Calculated properties

Within GGA-PBE, PbSi2N4 [Cc] (on the lattice of GeSi2N4) is found to have a mean distance to the nearest neighbour of 1.742 Å and a mean distance from the Pb site to its 4 nearest neighbours of 2.044 Å.